First-principles data

crystal & system & method & remark & result \\
\hline
OH-terminated amorphous SiO$_2$ (4.1 OH/nm²) & reaction O-H* + O-GeH3* → (O)2GeH2* + H2 (later ligand exchange; following O-H* + Ge2H6 → O-GeH3* + GeH4; the grafted Ge is bonded to one O of the surface; GeH3 = germyl), 1.45 nm² slab cell & ωB97M-V//r²SCAN+rVV10 & not checked against measurements; one patch of a glass that a learned potential made & reaction energy (to the separated products, at the best site found) 0.12 eV \\
reaction CNH* → NH* + C* on Al/Cu-terminated θ-CuAl$_2$(101) & - & rev-vdW-DF2 & not checked against measurements; the surface itself rearranges & reaction energy (each species adsorbed separately) -0.63 eV \\
H-terminated Ge(111) with one H per top-layer Ge atom & etch step (*Ge)SiBr3 + Br(g) → *Ge• + SiBr4(g) (Br• breaking the last Si-Ge back bond, from the Si side), lateral cell area of 1.25 nm² & HSE06-D3(BJ)//r²SCAN+rVV10 & not checked against measurements; its electronic state is in doubt; without the halogen atom's spin-orbit coupling & reaction energy (from the separated reactants to the separated products) -0.41 eV; reaction energy (from the separated reactants to the adsorbed products, before desorption) -0.97 eV \\
reaction Ru(acac)3* → Ru(CH$_3$C(O)CHC(CH$_2$)O)(acac)2* + H* on Ru(0001) predosed with 15.7 Si per nm² & 1.59 nm² cell, acac: acetylacetonate & optB88-vdW//rev-vdW-DF2 & this method puts whole depositions too far uphill; the search may have missed a lower arrangement of the layer & reaction energy (each species adsorbed separately) -2.16 eV \\
reaction Ru(acac)2(CO)2* → Ru(acac)(CO)2* + acac* on Al/Ru-terminated RuAl(110) & acac: acetylacetonate & rev-vdW-DF2 & this method puts whole depositions too far uphill & reaction energy (each species adsorbed separately) -1.62 eV \\
the reaction H2* → 2 H* on Rh(211) precovered with 2.2 (MeCp) per nm² & 1.78 nm² cell & r²SCAN+rVV10//rev-vdW-DF2 & not checked against measurements; an adsorbed state may be short-lived; it may split as it lands; the slab's lower magnetic state isn't used & reaction energy (each species adsorbed separately) -0.67 eV \\
the reaction Si(CH3)(CHCH2)* → SiCHCH2* + CH3* on Al/Cu-terminated η2-CuAl(001) (axes b < c < a) & - & rev-vdW-DF2 & not checked against measurements & reaction energy (each species adsorbed separately) 0.28 eV \\
CO$_2$* → CO* + O* on the Al-terminated D0₂₃ ZrAl$_3$(110) surface & - & rev-vdW-DF2 & not checked against measurements & reaction energy (each species adsorbed separately) -1.17 eV \\
splitting of surface-bound NiCl$_2$ into adsorbed NiCl and one chlorine adatom on the silicon-terminated (111) face of NiSi$_2$ precovered with 15.6 nickel atoms per square nanometer & simulation cell of 1.15 nm² in the surface plane & optB88-vdW//rev-vdW-DF2 & this method puts whole depositions too far uphill & reaction energy (each species adsorbed separately) 0.31 eV \\
CH$_3$OH* → CH$_3$* + OH* on Al-terminated NiAl(100) & - & RPBE//rev-vdW-DF2 & not checked against measurements & reaction energy (each species adsorbed separately) -2.23 eV \\
the reaction CH3CH(CH3)NH* → CH3CH(CH3)N* + H* on Al-terminated Ni2Al3(10-11) & - & RPBE//rev-vdW-DF2 & not checked against measurements & reaction energy (each species adsorbed separately) 0.20 eV \\
the reaction SiH2Br2* → SiHBr2* + H* on Mo/Si-terminated tetragonal MoSi2(110) & - & r²SCAN+rVV10//rev-vdW-DF2 & not checked against measurements & reaction energy (each species adsorbed separately) -0.03 eV \\
bare rutile GeO2(110) & etch step *GeBr + HBr(g) → *GeBr-Br + H (on 1 O) (HBr splitting its H-Br bond; once the site has reacted with 1 HBr), 1.07 nm² cell & rev-vdW-DF2//r²SCAN+rVV10 & not checked against measurements; other bonds change too; sensitive to the slab's thickness & reaction energy (from the separated reactants to the product) -1.31 eV \\
otherwise clean Ge(111)-2×2 with adatoms & reaction I* + H* → HI(g) (recombinative desorption) at an adatom and the nearest rest atom (Ge-I and Sn-H), 1.66 nm² slab cell & RPBE//r²SCAN+rVV10 & not checked against measurements & reaction energy (to the separated products) 0.81 eV; reaction energy (to the adsorbed products, before desorption) 0.89 eV; desorption energy of the gaseous product -0.08 eV \\
*Ir(CH$_2$CHCH$_2$)(CO)$_3$ → *Ir(CH$_2$CHCH)(CO)$_3$ + *H over Ir(100) & - & rev-vdW-DF2 & this method puts whole depositions too far uphill & reaction energy (each species adsorbed separately) -0.47 eV \\
hydroxylated α-Al$_2$O$_3$(0001) surface with 15.3 nm⁻² of bridging OH & reaction O-AlMe(OiPr)* + O → O-AlMe(OCMe2)* + OH (hydrogen abstraction by a radical; following O-H* + AlMe2(OiPr) → O-AlMe(OiPr)* + CH4; the grafted Al is bonded to one O and one OH of the surface), periodic cell with a 1.37 nm² cross section & HSE06-D3(BJ)//r²SCAN+rVV10 & not checked against measurements; other bonds change too & reaction energy (from the separated reactants to the separated products) -0.48 eV \\